Compound	System	Functional	Remark	Result
amorphous SiO2 with 4.1 OH per nm²	etch step (*O)2SiF2 + HCOOH(g) → (*O)SiF2(OCHO) + *OH (HCOOH breaking the Si-O back bond; once the site has reacted with 1 HF), at the Si that starts bonded to F at 1.57, F at 1.58, O at 1.60 and O at 1.61 Å, whose 1.61 Å bond breaks, 1.45 nm² cell	transition-state theory on r2SCAN+rVV10	this method missed its lab check on barriers; one patch of a glass that a learned potential made; one site of one small amorphous model; the surface is metastable, as it has a lower form	log10 of the rate of crossing the barrier in s⁻¹ (from the gas at 1 Torr, per free site, 25 °C) -2.4; log10 of the rate of crossing the barrier in s⁻¹ (from the gas at 1 Torr, per free site, 250 °C) -1.0; log10 of the rate of crossing the barrier in s⁻¹ (from the gas at 1 Torr, per free site, 600 °C) -0.1; log10 of the rate constant of crossing the barrier in s⁻¹ (from the adsorbed state, 25 °C) -1.9; log10 of the rate constant of crossing the barrier in s⁻¹ (from the adsorbed state, 250 °C) 4.1; log10 of the rate constant of crossing the barrier in s⁻¹ (from the adsorbed state, 600 °C) 7.3
Si(111), with one H on each top Si atom	etch step (*Si)SiCl3 + H2O(g) → *SiH + SiCl3(OH)(g) (H2O breaking the last Si-Si back bond), 1.15 nm² cell	transition-state theory on HSE06-D3(BJ)//r2SCAN+rVV10	r2SCAN+rVV10 missed its lab check on barriers	log10 of the rate of crossing the barrier in s⁻¹ (from the gas at 1 Torr, per free site, 25 °C) -25.4; log10 of the rate of crossing the barrier in s⁻¹ (from the gas at 1 Torr, per free site, 250 °C) -13.5; log10 of the rate of crossing the barrier in s⁻¹ (from the gas at 1 Torr, per free site, 600 °C) -7.0; log10 of the rate constant of crossing the barrier in s⁻¹ (from the adsorbed state, 25 °C) -19.8; log10 of the rate constant of crossing the barrier in s⁻¹ (from the adsorbed state, 250 °C) -7.0